[r²SCAN+rVV10] LiMgPdSn (space group F-43m): E_form = -0.60 eV per atom
[GGA-PBEsol] NC-functionalized silicon face of −1%-strained 3C-SiC(111): energy of grafting = -0.209 eV per site
[r2SCAN meta-GGA] LaCd3P3 (space group Pnma): E_form = -0.62 eV per atom
[r²SCAN+rVV10] BaP3 (space group C2/m): E_form = -0.85 eV per atom
[r²SCAN] ZnTe with P impurities at 10^17.9 cm⁻³, grown at 700 °C under conditions corresponding to 0.3 on a scale from anion-poor (0) to anion-rich (1) (remark: an upper limit): log10 of the compensating charge density in e/cm³ = 12
[r²SCAN+rVV10] (110)-oriented B2 PdZr surface (space group Pm-3m): γ_surf = 1.70 J/m2
[r²SCAN+rVV10] (111)-oriented Cs surface (space group Fm-3m), another cut of the same face (remark: perhaps lowered by a distortion): γ_surf = 0.11 J/m2
[r²SCAN+rVV10] (10-12)-oriented Al2Pt2RaLi surface (space group P63/mmc): γ_surf = 1.00 J/m2